r²SCAN+rVV10 predicts that the (116) surface of Nb6MoRu [I4/mmm] has a vacuum work function of 4.24 eV.
DFT-r2SCAN gives the (213) face of tetragonal Rh4Ni2Hf2B [I4/mmm] a vacuum work function of 4.44 eV.
DFT-r2SCAN gives the (101) face of tetragonal Ga6AgNa [P4/mmm] a vacuum work function of 3.75 eV.
DFT-r2SCAN predicts that the (001) face of monoclinic GaNi3Mn [C2/c] has a vacuum work function of 4.77 eV.
DFT-r2SCAN gives the (001) face of tetragonal Al2Ga2Sr [I4/mmm] a vacuum work function of 2.90 eV.
DFT-r2SCAN predicts that the (012) surface of Er3Ni6Sn5 [Immm] (no spin) has a vacuum work function of 3.98 eV.
DFT-r2SCAN predicts that the (10-10) face of hexagonal Ta3N [P6_322] has a vacuum work function of 3.54 eV.
DFT-r2SCAN predicts that the (001) face of tetragonal Al8Mn4Lu [I4/mmm] has a vacuum work function of 3.60 eV.
DFT-r2SCAN gives the (110) face of tetragonal Zn2Zr4O [P4/mmm] a vacuum work function of 3.67 eV.
DFT-r2SCAN predicts that the (201) face of orthorhombic Cd2Au3Ba [Pnma] has a vacuum work function of 3.18 eV.
DFT-r2SCAN predicts that the (112) surface of Sr2CuGa7 [P-4m2] has a vacuum work function of 3.76 eV.
DFT-PBEsol gives the (21-30) face of NiAs-type IrSb a vacuum work function of 4.86 eV.